Computed values

crystal & symmetry & method & result \\
\hline
Na3Y2BiSe6 & C2/m & r²SCAN+rVV10 & energy above the convex hull 2 meV per atom; crystal binding energy relative to isolated atoms 4.18 eV per atom; ρ 5.03 g cm⁻³; ΔEf with SOC -1.587 eV per atom \\
LaSrKBr6 & P-31c & r²SCAN+rVV10 & energy separation between the two highest valence bands 0.00 eV \\
Rb2Pu(BO3)2 & R-3m & r²SCAN+U & ΔHf -2.79 eV per atom \\
Sc8C4N & R-3m & r2SCAN & stiffness coefficient c11 243 GPa; stiffness coefficient c12 65.3 GPa; stiffness coefficient c13 44.8 GPa; stiffness coefficient c33 207 GPa; stiffness coefficient c44 55.2 GPa; stiffness coefficient c14 11.3 GPa \\